First-principles data

When Ta2ScRb3O8 in P-3m1, no. 164 is calculated with r2SCAN shifted to the HSE06 gap, the index of refraction at 589 nm for light polarized perpendicular to the c-axis is 1.78 and the refractive index n_c at 589 nm is 1.83.
We ran r2SCAN+rVV10 shifted to the HSE06 gap on BaZnCl4 in Pbcn and found that its a-axis refractive index at 589 nm is 1.75, its index of refraction along b at a wavelength of 589 nm is 1.76 and its refractive index n_c at 589 nm is 1.75.
We ran r2SCAN+U shifted to the HSE06 gap on ScAu2FeO6 in C2/c, no. 15 and found that its refractive index n for 589 nm light polarised at 9° to the c axis is 2.23, its index of refraction at 589 nm approximately perpendicular to the bc-plane is 2.82 and its index of refraction along b at a wavelength of 589 nm is 2.90.
When Rb2Te2 in P-62m is calculated with r2SCAN+rVV10 shifted to the HSE06 gap, the index of refraction at 589 nm for light polarized perpendicular to the c-axis is 1.91 and the refractive index n_c at 589 nm is 2.83.
When Lu2GeI2 in R-3m, no. 166 is calculated with r2SCAN+rVV10 shifted to the HSE06 gap, the index of refraction at 589 nm for light polarized perpendicular to the c-axis is 2.76 and the refractive index n_c at 589 nm is 3.18.
We ran r2SCAN+rVV10 shifted to the HSE06 gap on C21H15NS2 in P-1 and found that its n(589 nm) at 52° from the b axis is 1.77, its refractive index n for 589 nm light polarised at 45° to the c axis is 2.08 and its n(589 nm) at 49° from the a axis is 2.61.
We ran r2SCAN shifted to the HSE06 gap on scheelite-type barium molybdate and found that its index of refraction at 589 nm for light polarized perpendicular to the c-axis is 1.99 and its refractive index n_c at 589 nm is 1.96.
When BaSiF in R-3m, no. 166 is calculated with r2SCAN shifted to the HSE06 gap, the index of refraction at 589 nm for light polarized perpendicular to the c-axis is 3.61 and the refractive index n_c at 589 nm is 3.38.
We ran r2SCAN shifted to the HSE06 gap on apatite-type V3Pb5O12F and found that its index of refraction at 589 nm for light polarized perpendicular to the c-axis is 2.26 and its refractive index n_c at 589 nm is 2.24.
We ran r2SCAN shifted to the HSE06 gap on MgPtAu2O4 in P2/m and found that its index of refraction along b at a wavelength of 589 nm is 2.72, its refractive index n for 589 nm light polarised at 5° to the c axis is 2.93 and its index of refraction at 589 nm approximately perpendicular to the bc-plane is 3.16.
We ran r2SCAN+rVV10 shifted to the HSE06 gap on C21H17ClFN3O2 in P1, no. 1 and found that its n(589 nm) at 32° from the b axis is 1.63, its refractive index n for 589 nm light polarised at 11° to the c axis is 1.87 and its n(589 nm) at 41° from the a axis is 1.95.
We ran r2SCAN+rVV10 shifted to the HSE06 gap on C6H3Br3O2 in P2_12_12_1, no. 19 and found that its a-axis refractive index at 589 nm is 1.74, its index of refraction along b at a wavelength of 589 nm is 1.95 and its refractive index n_c at 589 nm is 2.09.
We ran r2SCAN+rVV10 shifted to the HSE06 gap on TaURb2S6 in R-3m, no. 166 and found that its index of refraction at 589 nm for light polarized perpendicular to the c-axis is 3.18 and its refractive index n_c at 589 nm is 3.73.
When Ac2TiVO6 in P21/c is calculated with r2SCAN+U shifted to the HSE06 gap, the n(589 nm) at 56° from the a axis is 3.34, the refractive index n for 589 nm light polarised at 25° to the c axis is 3.47 and the n(589 nm) at 40° from the b axis is 5.04.
We ran r2SCAN shifted to the HSE06 gap on K2Sn(NH2)6 in R-3 and found that its index of refraction at 589 nm for light polarized perpendicular to the c-axis is 1.62 and its refractive index n_c at 589 nm is 1.67.
When C10H16O2 in Cc, no. 9 is calculated with r2SCAN+rVV10 shifted to the HSE06 gap, the refractive index n for 589 nm light polarised at 12° to the c axis is 1.62, the index of refraction along b at a wavelength of 589 nm is 1.63 and the n(589 nm) at 47° from the a axis is 1.64.
When CdInO5As in C2/c, no. 15 is calculated with r2SCAN shifted to the HSE06 gap, the n(589 nm) at 12° from the a axis is 1.86, the refractive index n for 589 nm light polarised at 12° to the c axis is 1.90 and the index of refraction along b at a wavelength of 589 nm is 1.94.
When EuSr2I6 in C2/m, no. 12 is calculated with r2SCAN+rVV10 shifted to the HSE06 gap, the refractive index n for 589 nm light polarised at 38° to the c axis is 1.83, the n(589 nm) at 45° from the a axis is 1.85 and the index of refraction along b at a wavelength of 589 nm is 1.86.
We ran r2SCAN shifted to the HSE06 gap on AcScB2O6 in R-3, no. 148 and found that its index of refraction at 589 nm for light polarized perpendicular to the c-axis is 1.82 and its refractive index n_c at 589 nm is 1.76.
We ran r2SCAN+rVV10 shifted to the HSE06 gap on Hf2Se3S3 in Pm, no. 6 and found that its index of refraction at 589 nm for light polarized perpendicular to the ab-plane is 2.89, its a-axis refractive index at 589 nm is 3.54 and its index of refraction along b at a wavelength of 589 nm is 3.86.
We ran r2SCAN shifted to the HSE06 gap with spin–orbit coupling on RbPbBr3 (rubidium lead tribromide) in Cmcm, no. 63 and found that its a-axis refractive index at 589 nm is 2.17, its index of refraction along b at a wavelength of 589 nm is 2.11 and its refractive index n_c at 589 nm is 2.25.
When Gd3AgO6 in P-1 is calculated with r2SCAN shifted to the HSE06 gap, the n(589 nm) at 37° from the a axis is 2.07, the refractive index n for 589 nm light polarised at 30° to the c axis is 2.57 and the n(589 nm) at 21° from the b axis is 2.70.
We ran r2SCAN+rVV10 shifted to the HSE06 gap on C14H9CuNO5 in P2_1, no. 4 and found that its index of refraction along b at a wavelength of 589 nm is 1.82, its a-axis refractive index at 589 nm is 1.83 and its index of refraction at 589 nm for light polarized perpendicular to the ab-plane is 1.91.
When CsMnAmSe3 in Cmcm is calculated with r2SCAN+rVV10 shifted to the HSE06 gap, the a-axis refractive index at 589 nm is 2.55, the index of refraction along b at a wavelength of 589 nm is 2.29 and the refractive index n_c at 589 nm is 1.78.